DFT results

DFT (PBEsol) predicts that the NbRhCoGa(110) surface [F$\bar{4}$3m] (6.4 Å thick layer) has a calculated band gap of 0.0 eV.

r2SCAN meta-GGA gives Zn on the In site in InAl$_{3}$PAs$_{3}$ [Pmm2] (site fraction 1/4) a lattice constant a of 4.008 Å, a lattice constant b of 4.011 Å, a lattice constant c of 11.53 Å, a mean distance from the doped site to its 4 nearest neighbours of 2.458 Å and a change in volume per atom of -1.483 %.